DFT results

O-site S complexed with O-site N in ZnO (q = +2, point group C1) was studied in r2SCAN, where its S–N bond length at the defect equals 1.700 Å and its total spin magnetic moment equals 1 μB.